Sn₉Si₂C in P3m1, no. 156 was studied in PBEsol+SOC (remark: doubtful: it includes the strain energy of another functional's geometry), where its energy of formation equals 0.38 eV/atom.

CdGeN₂ (cadmium germanium nitride) in R-3m, no. 166 was studied in RPA@r²SCAN, where its energy of formation equals 0.75 eV/atom.

Within SevenNet-0 (machine-learned potential), Ga₂ZnY₉ in Cmmm, no. 65 is found to have an energy of formation of -0.27 eV/atom.

AlFeMn₂Ta₂ in Cmcm, no. 63 was studied in PET-OMat-S (machine-learned potential), where its energy of formation equals -0.31 eV/atom.

HfMo2O8 in P-3m1 was studied in r²SCAN+D3(BJ), where its energy of formation equals -2.55 eV/atom.

PtCo₄Mn₃ in P-4m2, no. 115 was studied in SevenNet-0 (machine-learned potential), where its energy of formation equals -0.07 eV/atom.

Ga₂Rh in Fm-3m, no. 225 was studied in PET-OMat-S (machine-learned potential), where its energy of formation equals -0.43 eV/atom.

Within WC, BaBiCuTe3 in Cmcm is found to have an energy of formation of -0.67 eV/atom.

Within DFT (r2SCAN), WAlO4 in C2/m is found to have an energy of formation of -2.57 eV/atom.

Within DFT (PBEsol), Sc3FeS6 in R-3 (spins ferromagnetic) is found to have an energy of formation of -1.48 eV/atom.

Mg2CoSn in P63/mmc was studied in SevenNet-l3i5 (machine-learned potential), where its energy of formation equals -0.11 eV/atom.

Zr₃TiSSe₇ in P3m1, no. 156 was studied in rVV10, where its energy of formation equals -1.29 eV/atom.

Pt₄K₂SeS₅ in Cm, no. 8 was studied in PET-OMat-S (machine-learned potential), where its energy of formation equals -0.68 eV/atom.

TlLaSeTe in P-6m2, no. 187 was studied in DFT (r2SCAN), where its energy of formation equals -1.50 eV/atom.

BiFeO₃ (bismuth ferrite) in R3c, no. 161 was studied in DFT (PBEsol) (remark: not the ground state), where its energy of formation equals -1.26 eV/atom.

As₄N₆O in Pnnm, no. 58 was studied in DFT (PBEsol), where its energy of formation equals 0.46 eV/atom.

ZnNaK₂F₆ in I4/m, no. 87 was studied in DFT-LDA (remark: doubtful: it includes the strain energy of another functional's geometry), where its energy of formation equals -2.60 eV/atom.

GaMoTi₄ in P4/mcc, no. 124 was studied in DFT (PBEsol), where its energy of formation equals -0.07 eV/atom.

Pt₃LaB in P4mm, no. 99 was studied in DFT (r2SCAN), where its energy of formation equals -0.98 eV/atom.

Within DFT (PBEsol), CdZrMg in P4/nmm, no. 129 is found to have an energy of formation of -0.12 eV/atom.

Ga₆AsSb₅ in Pmm2, no. 25 was studied in PBEsol+D3(BJ) (remark: doubtful: it includes the strain energy of another functional's geometry), where its energy of formation equals -0.09 eV/atom.

ScBi (scandium bismuthide) in Pm-3m, no. 221 was studied in WC, where its energy of formation equals -0.50 eV/atom.

Cr₅Mo in Cmmm, no. 65 was studied in DFT (r2SCAN) (remark: doubtful: a missing or small moment may come from starting with too little spin, or none), where its energy of formation equals 0.29 eV/atom.

Zn₅SnTe₆ in P3m1, no. 156 was studied in PBEsol+D3(BJ) (remark: doubtful: it includes the strain energy of another functional's geometry), where its energy of formation equals -0.21 eV/atom.

Within DFT (r2SCAN), Bi4SnSe4 in C2/m is found to have an energy of formation of -0.23 eV/atom.

Nb3S2 in I4/mmm was studied in r²SCAN+rVV10, where its energy of formation equals -0.94 eV/atom.

Mg₇HgS₆Se₂ in P3m1, no. 156 was studied in DFT (r2SCAN), where its energy of formation equals -1.42 eV/atom.

Within DFT-LDA, Zr2Pd2InAs in I-42d is found to have an energy of formation of -0.76 eV/atom.

FeCoLiO₃ in C2, no. 5 was studied in DFT-LDA (remark: doubtful: it includes the strain energy of another functional's geometry), where its energy of formation equals -1.57 eV/atom.

Within PET-OMat-S (machine-learned potential), CoYC in P4₂/mmc, no. 131 is found to have an energy of formation of -0.37 eV/atom.

Li₃PO₄ (lithium phosphate) in I-42m, no. 121 was studied in DFT (r2SCAN), where its energy of formation equals -2.63 eV/atom. As measured, Li3PO4 (phase not stated) has a formation enthalpy of -2095.8 kJ/mol (298.15 K).

Within DFT (PBEsol), NbBa₃O₅ in Immm, no. 71 is found to have an energy of formation of -2.76 eV/atom.